Computed values

With ωB97M-V/C-PCM//B3LYP-D4 with no outer waters, we obtain for the ligand substitution reaction [Ru(H$_{2}$O)$_{6}$]³⁺ + C$_{7}$H$_{6}$N$_{2}$ → [Ru(C$_{7}$H$_{6}$N$_{2}$)(H$_{2}$O)$_{5}$]³⁺ + H$_{2}$O in water (ligand, in any protonation state: benzimidazole) (remark: the same calculation in ωB97M-V/SMD missed its lab check) a log10 of the binding constant at 25 °C of 14.7.
Calculations on P at the O position in cubic In$_{2}$O$_{3}$ (charge +1, atom: O with 1 P at 1.70 Å and 2 In at 2.21 to 2.23 Å, 1.7 Å from the defect) with PBEsol ΔSCF on r2SCAN geometries (remark: such values missed their lab check) yield a core-level O 1s binding-energy shift (relative to the perfect crystal) of 1.42 eV.
With HISS + transition-state theory with r2SCAN prefactors, we obtain for oxygen vacancy in amorphous In–Ga–Zn–O (In:Ga:Zn = 1:4:1) (realization no. 3 of the 174-atom cell) (remark: a learned potential made the glass; not checked against measurements) a log10 of the defect's diffusivity in cm²/s (at 100 °C, Fermi level at the conduction band minimum, with trapping at charge 0) of -33.7, a log10 of the defect's diffusivity in cm²/s (at 200 °C, Fermi level at the conduction band minimum, with trapping at charge 0) of -26.8, a log10 of the defect's diffusivity in cm²/s (at 300 °C, Fermi level at the conduction band minimum, with trapping at charge 0) of -22.2 and a log10 of the defect's diffusivity in cm²/s (at 400 °C, Fermi level at the conduction band minimum, with trapping at charge 0) of -19.1.
With B2GP-PLYP-D3(BJ)//ωB97X-D3(BJ), we obtain for the gas-phase dissociative ionization e⁻ + Sb(OMe)3 → Sb(OMe)2 + OCH3⁺ (rearranged) + 2 e⁻ (remark: not checked against measurements) a thermochemical threshold energy at 0 K of 10.42 eV.
Calculations on Zn on Si's site next to Zn on Si's site in diamond cubic Si (Fd-3m) (charge -1, spin 1/2, about C2h symmetry, nucleus: Si with 4 Si at 2.34 to 2.36 Å, 3.8 Å from the atom with the most spin, mean of 4 alike) with DD-PBE0 on HSE06 geometries (remark: probably depends on the cell's size) yield a net spin on the atom (in its Voronoi cell) of 0.011 electrons.
With HSE06, we obtain for Pt on In's site in zinc-blende InP (F-43m) an emission width at 300 K (hole capture at charge -1) of 0.23 eV.
Calculations on RuCp2 adsorbed on β-Si3N4(0001) with 6.0 NH2 and 6.0 NH per nm² (intact molecule, surface coverage 0.67 nm^-2) with RPBE-D3//r2SCAN+rVV10 (remark: not checked against measurements) yield an adsorption energy (negative if bound) of -0.57 eV.
With harmonic transition-state theory on r2SCAN+rVV10//rev-vdW-DF2, we obtain for *BHF → *BF + *H over Pt(111) (remark: the same calculation in rev-vdW-DF2 missed its lab check on barriers; the saddle is mainly another motion than the bond's breaking) a log10 of the forward rate constant in s⁻¹ (200 °C) of 11.8, a log10 of the forward rate constant in s⁻¹ (300 °C) of 11.8, a log10 of the forward rate constant in s⁻¹ (400 °C) of 11.9 and a log10 of the backward rate constant in s⁻¹ (300 °C, per site at unit coverages) of -2.0.
With TASK, we obtain for an O vacancy plus 2 Cl near the a-SiO$_{2}$/a-InGaZnO$_{4}$ heterointerface, model 2 (1.2 Å from interface 1 on the amorphous InGaZnO$_{4}$ side) (remark: one site in one model; one charge is only metastable; includes a wider rearrangement of the stack; the same calculation in HSE06 missed its lab check) a transition level above valence band of amorphous InGaZnO4 (+1/0) of -0.58 eV.
Calculations on the reaction O-H* + Mo(NMe2)4 → O-Mo(NMe2)3* + HNMe2 (Mo(NMe2)4 = tetrakis(dimethylamido)molybdenum) at a full inhibitor layer of acetic acid (bound by AcOH + OH* → C2H3O2* + H2O; 3.4 per nm²), less one molecule per cell, on a-SiO$_{2}$ (4.1 OH/nm²) (at a gas pressure of 10 Pa, in a 1.45 nm² simulation cell) with transition-state theory on rev-vdW-DF2//r2SCAN+rVV10 (remark: not checked against measurements; one patch of a glass that a learned potential made; the slab has a lower form; with estimated vibrations) yield a Arrhenius activation energy of desorption of the gaseous product (250 °C) of 0.74 eV and a log10 of the rate constant of desorption of the gaseous product in s⁻¹ (250 °C) of 11.8.
With ωB97M-V/SMD//B3LYP-D4 with 12 explicit outer waters plus a DLPNO-CCSD(T) correction found without them, we obtain for the aqueous equilibrium [GeCl(OH)3] + Cl⁻ + H⁺ ⇌ [GeCl2(OH)2(H2O)] (remark: not checked against measurements, and ωB97M-V/SMD's mean absolute error on binding constants is 1.8 log units) a log10 of the equilibrium constant at 25 °C of -3.8.
With scalar-relativistic r2SCAN, we obtain for an isolated pair of neutral Be and Ir atoms (lowest electronic state found, classical scattering by the repulsive part of the potential, Ir striking Be at rest, by laboratory energy) (remark: not checked against measurements) a nuclear stopping cross section (at 2233 eV) of 447 eV Å², a nuclear stopping cross section (at 6699 eV) of 769 eV Å², a nuclear stopping cross section (at 22329 eV) of 1210 eV Å² and a nuclear stopping cross section (at 66986 eV) of 1620 eV Å².
With r2SCAN, we obtain for an In atom (with a share of the trapped electrons; neighbours O at 2.10, 2.11, 2.23 and 2.25 Å; nearest metal In at 2.88 Å; 2.35 Å from the defect) at an O vacancy holding one H (charge -1; as H on metal; the missing O was bonded to 3 In; nearest metals In at 1.9 Å, In at 2.2 Å, In at 2.4 Å, In at 2.5 Å and Ga at 3.6 Å) in amorphous In-Ga-Zn oxide (In:Ga:Zn = 5:1:6) (remark: not checked against measurements; a learned potential made the glass; it may ionize in a larger cell; metals trap two of the electrons, and in HSE06 such forms are almost never as stable as charge +1; includes a lasting rearrangement of the glass; without the cell's charged background, about 0.2 eV higher per unit of positive charge; with the core hole its sign may differ) an initial-state In 1s binding-energy shift (relative to its element's mean in the defect-free film) of 0.40 eV and an initial-state In 1s binding-energy shift (relative to the same atom without the defect) of 0.10 eV.
Calculations on the gas-phase dissociation SiHEt2 → SiEt2 + H with B2GP-PLYP-D3(BJ)//ωB97X-D3(BJ) (remark: not checked against measurements) yield a bond dissociation energy at 0 K of 2.80 eV.
With transition-state theory on r2SCAN+rVV10, we obtain for the reaction P-O + HF → P-F + H-O of one molecule with one P-O bond in P-doped silica glass (PSG, atomic P/Si = 1/8, Si$_{32}$P$_{4}$O$_{74}$ supercell) (attack on P bonded to 4 O, cleaving one 1.59 Å bond to O that bridges 2 P at 132°, site chosen for low product energy) (remark: not checked against measurements; the glass is a bond-switching model; other bonds change too; the highest of 2 saddles; the H passes by way of another atom; rough, as the saddle's unstable mode wasn't resolved; a higher saddle may lie on the way; no tunnelling or back reaction) a log10 of the prefactor in s⁻¹ (including the zero-point term, 900 °C) of 11.6.
With harmonic transition-state theory on RPBE//rev-vdW-DF2, we obtain for the reaction Ir(cod)(Cp)* → Ir(cyclo[CCHCHCHCH])(cod)* + H* on Ir(111) (cod: 1,5-cyclooctadiene) (remark: the barrier may be too low, as DFT didn't follow the whole path; the reactant is unbound in this method, so this means little) a log10 of the forward rate constant in s⁻¹ (200 °C) of 12.5, a log10 of the forward rate constant in s⁻¹ (300 °C) of 12.5 and a log10 of the forward rate constant in s⁻¹ (400 °C) of 12.6.
With r2SCAN with half a core hole, we obtain for an O atom (neighbours Zn at 1.95 Å (which has 5 O), In at 2.07 Å (5 O), In at 2.08 Å (6 O)) in amorphous InGaZnO4 (defect-free, quenched sample 7, 1 eV broadening, energy scale calibrated to ZnO's measured peak) (remark: not checked against measurements; a learned potential made the glass) a peak cross-section of the O K-edge absorption (1st of 5 peaks) of 0.81 Mb, a peak cross-section of the O K-edge absorption (2nd of 5 peaks) of 0.84 Mb, a peak cross-section of the O K-edge absorption (3rd of 5 peaks) of 0.92 Mb, a peak cross-section of the O K-edge absorption (4th of 5 peaks) of 0.78 Mb and a peak cross-section of the O K-edge absorption (5th of 5 peaks) of 0.42 Mb.
Calculations on O$_{3}$ adsorbed on OH-terminated amorphous HfO$_{2}$ (6.7 OH nm⁻²) (intact molecule, surface coverage 0.84 nm^-2) with r2SCAN+rVV10 (remark: the gap nearly closes, so it's sensitive to the cell and method; one small patch, and a learned potential made the glass) yield a shortest bond from adsorbate O to surface Hf of 2.31 Å and a largest change in O-O bond length on adsorption of 0.082 Å.
With LAK with a full core hole on r2SCAN geometries, we obtain for an O atom (of a hydroxyl; neighbours Zn at 2.02 Å (which has 4 O), In at 2.23 Å (6 O), In at 2.50 Å (6 O); H at 0.993 Å; 0.99 Å from the defect) at interstitial H (charge +1; as a hydroxyl; nearest metals Zn at 2.1 Å, Zn at 2.4 Å, In at 2.6 Å, In at 2.7 Å and Zn at 2.7 Å) in amorphous In-Zn mixed oxide with a molar In-to-Zn ratio of 1:3 (broadened by 1 eV, energy scale aligned to the experimental peak of ZnO) (remark: such values missed their lab check; a learned potential made the glass; includes a lasting rearrangement of the glass) an onset of the O K-edge absorption (where the cross-section reaches 0.25 Mb) of 533.06 eV, a centroid of the O K-edge absorption (over 528 to 548 eV) of 539.43 eV, a peak energy of the O K-edge absorption (1st of 4 peaks) of 535.1 eV, a peak energy of the O K-edge absorption (2nd of 4 peaks) of 537.3 eV, a peak energy of the O K-edge absorption (3rd of 4 peaks) of 539.9 eV and a peak energy of the O K-edge absorption (4th of 4 peaks) of 543.4 eV.
Calculations on near-interfacial V_O defect with one F atom added, a-Al$_{2}$O$_{3}$ on a-In$_{3}$GaZn$_{2}$O$_{8}$ (2.6 Å from interface 1 on the amorphous In$_{3}$GaZn$_{2}$O$_{8}$ side) with HISS (remark: one site in one model; shallow levels aren't counted) yield a stable charge across the gap of amorphous In3GaZn2O8 of 1 e.
Calculations on perovskite SrTiO$_{3}$ with 4 Sr replaced by Ba in a supercell of 8 formula units (one quasi-random cell, (001) film at +3% biaxial strain, space group Ama2, pseudocubic axes a ≤ b) with r2SCAN+rVV10 (remark: not checked against measurements; for one orientation of the dopants; omits the quantum motion that keeps real SrTiO3 non-polar; includes local shifts around the defects) yield a mean polar displacement of Ti along a of 0.163 Å, a mean polar displacement of Ti along b of 0.163 Å and a mean polar displacement of Ti along c of 0.000 Å.
With rev-vdW-DF2, we obtain for the AlH$_{3}$ + NiCl$_{2}$ → AlH$_{3}$Cl + NiCl reaction with all species adsorbed on Al/Ni-terminated NiAl(110) (remark: the saddle has no imaginary mode on a rigid slab; close to its periodic image, so may depend on the cell's size; the saddle is only one stage's, and another may be higher; DFT didn't follow the whole path) a Ni-Cl distance in the transition state (breaking bond) of 2.16 Å, a Al-Cl distance in the transition state (forming bond) of 3.28 Å, a net Bader charge on the adsorbate in the transition state of -0.75 e and a zero-point correction to the forward barrier of -0.05 eV.
Calculations on GaMe3 adsorbed on bare Co(0001) (coverage 1.19 per nm², intact) with r2SCAN+rVV10 (remark: this method missed its lab check; at best metastable, as a reacted form is lower in r2SCAN+rVV10) yield an adsorption energy (negative if bound) of -1.22 eV.
Calculations on an O atom (bonded to 3 In and 1 Ga; 3.19 Å from the defect) at an O vacancy (charge +2; the missing O was bonded to 2 In and 1 Ga; nearest metals In at 2.0 Å, In at 2.4 Å, Ga at 2.6 Å, Ga at 3.0 Å and Ga at 3.4 Å) in amorphous In-Ga-Zn-O (In:Ga:Zn = 3:2:1) with LAK on r2SCAN geometries (remark: such values missed their lab check; a learned potential made the glass) yield a quadrupole coupling C_Q of ¹⁷O of -3.88 MHz.
With transition-state theory on r2SCAN+rVV10, we obtain for the reaction [C4H9O3P]H* + Hf(NMe2)4 → [C4H9O3P]Hf(NMe2)3* + HNMe2 (Hf(NMe2)4 = tetrakis(dimethylamido)hafnium) at a full inhibitor layer of butylphosphonic acid (bound by BuPO3H2 + OH* → PC4H10O3* + H2O; 4.7 per nm²), less one molecule per cell, on a-Ta$_{2}$O$_{5}$ (4.7 OH/nm²) (at a gas pressure of 10 Pa, in a 1.27 nm² simulation cell) (remark: not checked against measurements; one patch of a glass that a learned potential made; the reference layer relaxed to a lower form; the slab has a lower form; with estimated vibrations) a log10 of the net rate per site in s⁻¹, ignoring competing reactions (150 °C) of 4.1, a log10 of the net rate per site in s⁻¹, ignoring competing reactions (250 °C) of 3.6 and a log10 of the net rate per site in s⁻¹, ignoring competing reactions (350 °C) of 2.4.
Calculations on Al at the La position in hexagonal La$_{2}$O$_{3}$ (spin-polarized, total moment 1 μB at charge state +1 and 0 μB at charge state 0) with HISS (remark: the host also self-traps holes; such values missed their lab check) yield a vertical emission energy if radiative (hole capture at charge 0) of 0.10 eV and a vertical photoionization energy (hole release from charge +1) of 2.53 eV.
With r2SCAN, we obtain for an In atom (bonded to 5 O and 1 H; to 6 O without the defect; 1.88 Å from the defect) at an O vacancy holding two H (charge 0; as two H on metals; the missing O was bonded to 3 In and 1 Ga; nearest metals Ga at 1.9 Å, In at 2.3 Å, In at 2.6 Å, In at 2.6 Å and Ga at 3.3 Å) in amorphous In-Ga-Zn-O (In:Ga:Zn = 2:1:2) (remark: such values missed their lab check, which had only other elements; a learned potential made the glass) a quadrupole coupling C_Q of ¹¹⁵In of -224 MHz and a field-gradient asymmetry η of 0.58.
With r2SCAN+rVV10 with spin–orbit coupling, we obtain for H on S's site in free-standing monolayer 1T-SnS2 (remark: such values missed their lab check) a transition level above valence band (+1/0) of 1.48 eV, a transition level below conduction band (+1/0) of 0.48 eV, a transition level relative to the vacuum level (+1/0) of -5.64 eV, a transition level above valence band (0/-1) of 2.00 eV, a transition level below conduction band (0/-1) of -0.04 eV and a transition level relative to the vacuum level (0/-1) of -5.11 eV.
Calculations on the gas-phase dissociative ionization e⁻ + cyclohexanone → C6H9O (SMILES O=C1[CH]CCCC1) + H⁺ + 2 e⁻ with r2SCAN-D4//ωB97X-D3(BJ) yield a thermochemical threshold energy at 0 K of 17.19 eV.
Calculations on the lanthanum–bismuth neutral-atom pair in isolation (zero of energy at infinitely separated atoms, lowest electronic state obtained) with scalar-relativistic r2SCAN (remark: not checked against measurements) yield an interaction energy (0.9 Å apart) of 614.6 eV, an interaction energy (1 Å apart) of 394.9 eV and an interaction energy (1.1 Å apart) of 259.8 eV.
Calculations on polar orthorhombic (Pca21) HfO2 with Gd on 6.25% of the cation sites, Ce on 3.12% of the cation sites and compensating vacancies on 1.56% of the O sites (stress-free, one quasi-random Hf29Gd2CeO63 cell, lowest unconstrained path found for polarization reversal in 32 formula units) with LDA (remark: not checked against measurements) yield a switching barrier of 47.1 meV per formula unit.
With PBE0-D3(BJ)//ωB97X-D3(BJ), we obtain for the gas-phase dissociation NEt → C2H5 + N (parent molecule: ethylnitrene) (remark: not checked against measurements) a bond dissociation energy at 0 K of 3.25 eV.